## SOCl2 adsorbate on Si(111) with a complete Si–H termination layer, coverage 0.87 per nm², intact
r2SCAN+rVV10 results
remark: at best metastable, as a reacted form is lower in r2SCAN+rVV10
d_min(S_ads···H_surf), nonbonded: 2.73 Å
largest change in S–Cl bond distance upon adsorption: 0.006 Å
largest change in S–O bond distance upon adsorption: 0.000 Å